First-principles data

Task: estimate the DFT (PBEsol) result for yttrium aluminum nitride (YAlN$_2$) [P3m1].
Answer: B$_0$ 138 GPa

Task: estimate the SCAN result for manganese iron tin germanide (Mn$_3$Fe$_3$SnGe) [P$\bar{6}$m2] (1 + 1 superlattice).
Answer: calculated bandgap 0.0 eV

Task: estimate the DFT (PBEsol) result for CdMgSSe [P3m1].
Answer: E$_{form}$ -0.9 eV atom⁻¹

Task: estimate the HSE06@PBE result for a freestanding sheet of BiSnSbTe$_4$ (two layers, parallel, Te over Sb) (remark: doubtful).
Answer: VBM depth below vacuum 4.9 eV

Task: estimate the HSE06@PBE result for HfSSe [P3m1].
Answer: calculated bandgap 1.4 eV

Q: What does r2SCAN+rVV10 give for a freestanding sheet of CoO$_2$ (cobalt dioxide) (two layers, parallel, O over Co)?
A: The mean density of states in a window of roughly ±0.2 eV centred on E$_F$ is 0.657 states/eV per atom, the spin polarization near the Fermi level is -99.42 % and the maximum spin magnetic moment on a single atom is 0.725 Bohr magnetons.

Q: What does DFT (PBEsol) give for intermetallic HfZrPd$_2$Sn$_2$ [P$\bar{4}$m2] (2 + 2 superlattice) (remark: doubtful)?
A: The calculated bandgap is 0.4 eV.

Task: estimate the DFT (r2SCAN) result for Zr$_2$S$_2$TeSe [P3m1].
Answer: mean density of states in a window of roughly ±0.4 eV centred on E$_F$ 0.152 states/eV per atom